| Crystal | System | Functional | Remark | Shift of the vacuum level by the adsorbate (relative to the adsorbate-free surface) [eV] |
|---|---|---|---|---|
| amorphous SiO2 with 4.1 Si-CH3 per nm² | intact adsorbed Zr(NMe2)4, coverage 0.69 per nm² | r2SCAN on r2SCAN+rVV10 geometries | one small patch, and a learned potential made the glass | 0.13 |